With r2SCAN meta-GGA, we obtain for Co7Si16Bi [Fm-3m, #225] a computed band gap of 0.00 eV.
With band alignment (HSE06, as a correction to r2SCAN), we obtain for zircon-type ScVO4 (100) a barrier for electrons from InP by HSE06 of -0.44 eV, a barrier for holes from InP by HSE06 of 3.25 eV and a limiting barrier from InP by HSE06 at the most stable face of -0.44 eV.
Calculations on interstitial Na in orthorhombic perovskite PbZrO3 [Pbam, #55] with r2SCAN, against HSE06's band edges yield a defect's donor level, below the conduction-band bottom of 0.25 eV, a defect's acceptor level, above the valence-band top of 3.61 eV and a defect's deepest level, from the nearer band edge of 0.25 eV.
Calculations on wurtzite-derived orthorhombic ZnSnN2 [Pna2_1, #33] (temperature: 300, doping: 20) with r2SCAN's bands with HSE06's correction to the gap (with spin-orbit coupling) yield a computed band gap with spin-orbit coupling, negative for an overlap of 1.34 eV.
With r2SCAN meta-GGA, we obtain for the (021) surface of NaLiAs2S4 [P1] a surface energy of 0.19 J/m2.
Calculations on Na2SnBi [P4/mmm] (element: Bi) with r2SCAN, with a core hole yield a mean Bi 4f7/2 binding energy with a core hole of 156.27 eV and a range of the Bi 4f7/2 binding energies over the sites of 0.00 eV.
Calculations on a neutral N vacancy in zirconium niobium nitride Zr3NbN2 [Cmcm, #63] with r2SCAN meta-GGA yield a change of the net moment by a vacancy of 0.00 μB.
With r2SCAN+rVV10, we obtain for the (11-20) surface of LuInO3 [P63cm] a semilocal electron affinity of 3.69 eV and a semilocal ionisation energy of 5.95 eV.
Calculations on the (-112) surface of Ca4Ti4O11 [P1] with r2SCAN+rVV10 yield a surface energy of 1.35 J/m2.
Calculations on intermetallic Ni2VAl (111) [Fm-3m, #225] (non-spin-polarized) with DFT (PBEsol) yield a surface energy of 2.36 J/m2.
Calculations on intermetallic Fe3Ni2 [P4/mmm, #123] with r2SCAN meta-GGA yield a formation energy of -0.07 eV/atom.
With rev-vdW-DF2, we obtain for InSbS4 [P2/m, #10] a density of 4.41 g/cm³ and an energy above competing phases of 96 meV/atom.
Calculations on the strontium silver antimonide SrAgSb [P6_3/mmc, #194] with r2SCAN meta-GGA yield a formation energy of -0.88 eV/atom.
Calculations on HgCd3As2Br2 [Pmma] with r2SCAN meta-GGA yield a volume of 30.9 Å³/atom.
Calculations on Bi2GeS4 [R-3m] with r2SCAN+rVV10 yield an exfoliation energy of 17.7 meV/Å² and an exfoliation energy without the dispersion term of 2.91 meV/Å².
Calculations on Gd2Co7-type La2Co7 with r2SCAN meta-GGA yield a volume of 15.4 Å³/atom.
Calculations on a (110) slab of bismuth tantalum oxide Bi3TaO7 [C222_1, #20] with r2SCAN meta-GGA yield a surface energy of 0.49 J/m2.
With r2SCAN meta-GGA, we obtain for Ir3Si2 [P-3m1] a computed band gap of 0.00 eV.
Calculations on the hafnium tin oxide HfSnO4 [Cmmm, #65] with HSE06 hybrid DFT yield a complexity factor of the electrons in HSE06 of 1, an electron mass in HSE06, in the lightest direction of 0.34 mₑ, an electron mass in HSE06, in the heaviest direction of 0.43 mₑ, a least vertical distance from the electrons' band to the next, near its edge, in HSE06 of 2.08 eV, an assured complexity factor of the electrons in HSE06 of 1 and an assured density-of-states mass of the electrons in HSE06 of 0.36 mₑ.
With HSE06 hybrid DFT, we obtain for melilite-type Ba2CoSi2O7 a largest atomic moment of 2.55 μB, a magnetisation of 0.00 T and a lead of parallel spins over the best other order of -3 meV per magnetic atom.
Calculations on a (010) slab of strontium yttrium scandium telluride SrYScTe4 [Pnma, #62] (against: water) with r2SCAN+rVV10 yield a semilocal ionisation energy of 4.86 eV, a semilocal electron affinity of 4.15 eV, a margin for making hydrogen at pH 7 without a hybrid of -0.13 eV, a margin for making oxygen at pH 7 without a hybrid of -0.39 eV and a limiting margin for splitting neutral water without a hybrid of -0.39 eV.
Calculations on the zinc tin oxide Zn2SnO4 [Pbam, #55] with HSE06 hybrid DFT yield a computed band gap of 3.18 eV.
With r2SCAN meta-GGA, we obtain for intermetallic Fe5Co [Cmmm, #65] a net magnetic moment of 2.51 μB/atom.
Calculations on the mercury cadmium selenide Hg2CdSe3 [Cc, #9] with r2SCANh yield a computed least direct gap of 0.37 eV, a density of 7.14 g/cm³ and an energy above competing phases of 4 meV/atom.